formula, space group, case, theory, remark, result, lab value
potassium phosphide (10-11), P6_3/mmc, 8.9 Å thick film, PBE+D3, doubtful: it includes the strain energy of another functional's geometry, surface energy γ 0.36 J/m², -
1T-CrTe2, P-3m1, -, r2SCAN+rVV10, doubtful: it includes the strain energy of another functional's geometry, formation energy -0.36 eV atom⁻¹, -
Ge3Si2C (11-20), P3m1, 5.6 Å thick film, DFT-PBEsol, -, surface energy γ 0.82 J/m², -
Al4P3As, R3m, "Te substituting for P (site 2 of 3), 1 in 12", HSEsol, doubtful, computed largest energy gap near the Fermi level 1.338 eV; total magnetic moment per cell 0.000 μB; maximum site-projected spin moment 0.000 μB, -
c-silicon, -, "neutral Li at an interstitial site (Li_i), vs. pure elements, 54 atoms/cell", revPBE, -, E_f 0.42 eV, -
Mg2Ag, I4/mmm, "(001) surface, 10.1 Å film", DFT-PBEsol, -, density of states N(E) averaged over approximately EF ± 0.2 eV 0.323 states/eV per atom, -
yttrium tantalate (010), P2_1/c, 4.9 Å thick film, revTPSS, -, ionisation energy 7.63 eV, -
PdPtTe2, Pm, -, DFT (r2SCAN), doubtful: it includes the strain energy of another functional's geometry, formation energy -0.35 eV atom⁻¹, -
potassium yttrium tetrafluoride, R-3m, -, DFT-PBEsol, -, VRH shear modulus G 29.18 GPa; Hill-averaged Young's modulus 74.02 GPa; elastic stiffness constant C11 108.0 GPa; elastic stiffness constant C12 47.20 GPa; elastic stiffness constant C13 27.89 GPa, -
Zn5S4Se, R3m, "Li substituting for Zn (site 2 of 5), 20% Li", rVV10, doubtful, total magnetic moment per cell 0.137 μB; maximum site-projected spin moment 0.076 μB, -
W2C, Pbcn, "(001) surface, 10.4 Å film", AM05, -, vacuum work function 3.40 eV, W2C (phase not stated): work function 3.8 eV
wurtzite aluminum nitride, -, "substitutional O on the N site (ON), +2.4% (0001) epitaxial strain, dopant fraction 1/24", DFT-PBE, doubtful: it includes the strain energy of another functional's geometry, substitution energy 0.07 eV, -